When the recoil ejection of GeCl from the surface of Si0.5Ge0.5(100)-(2×1) with one H on each dimer atom, then H replaced by Cl at 6.5 per nm² (center-of-mass impulse on GeCl along the outward normal, with its Ge atom 2.09 Å below the highest atom and 3 Ge-Si bonds to the substrate, cell area 1.22 nm², T = 0 K) is calculated with r2SCAN, the mean Ge–Si anchoring bond length, pre-kick is 2.42 Å, the Ge–Cl distance inside the group before the recoil kick is 2.17 Å and the total Bader charge of the group before recoil is -0.30 e.